Calculated properties

1. amorphous SiOₓ with x = 1.75 (modelled as Si40O70), one triplet O2 molecule, at one cell's bottleneck, in a ring of 7 Si and 7 O atoms, centred 1.99 Å from the nearest atom of the undisturbed glass, closest contact O to O 2.49 Å, at the transition state: r2SCAN+rVV10 (remark: the glass is a bond-switching model; the search can miss sites where the gas takes an electron or reacts) harmonic wavenumber ν̃ of the highest-frequency guest mode in a rigid glass matrix 1610 cm-1, 2nd highest guest harmonic frequency in the frozen-host approximation 280 cm-1, 3rd highest guest harmonic frequency in the frozen-host approximation 220 cm-1, 4th highest harmonic vibrational wavenumber of the guest in the rigid glass 150 cm-1, 5th highest harmonic vibrational wavenumber of the guest in the rigid glass 120 cm-1
2. GeO2 in the amorphous state, one HF molecule, solute at rest in its lowest-energy site in one amorphous cell, centred 2.44 Å from the nearest atom of the solute-free host, minimum solute–host separation r(H–O) = 1.61 Å: r2SCAN+rVV10 (remark: a learned potential made the glass) harmonic wavenumber ν̃ of the highest-frequency guest mode in a rigid glass matrix 3170 cm-1, 2nd highest guest harmonic frequency in the frozen-host approximation 920 cm-1, 3rd highest guest harmonic frequency in the frozen-host approximation 760 cm-1, 4th highest harmonic vibrational wavenumber of the guest in the rigid glass 230 cm-1, 5th highest harmonic vibrational wavenumber of the guest in the rigid glass 170 cm-1, 6th highest harmonic vibrational wavenumber of the guest in the rigid glass 110 cm-1
3. amorphous TiSi2O6, one H2O molecule, at one cell's lowest site, centred 2.28 Å from the nearest atom of the undisturbed glass, closest contact H to O 1.63 Å, at rest: r2SCAN+rVV10 (remark: a learned potential made the glass; bonds of the glass change) 7th highest harmonic vibrational wavenumber of the guest in the rigid glass 410 cm-1, 8th highest harmonic vibrational wavenumber of the guest in the rigid glass 260 cm-1, 9th highest harmonic vibrational wavenumber of the guest in the rigid glass 190 cm-1